Simulation summary

[r2SCAN on r2SCAN+rVV10 geometries] uncovered (110) face of molybdenum, surface Mo atom (bonded to 10 Mo, and to C and O of the adsorbate; 0.1 Å above the adsorbate-free surface's top heavy atom) beside reacted CO2 (split into O (on Mo) and CO (on Mo)), areal coverage of 0.89 per square nanometer (remark: other products may be lower): initial-state Bader charge of Mo (no core hole) = 0.32 e, Mo Bader charge (core-hole state, incl. hole charge) = -0.12 e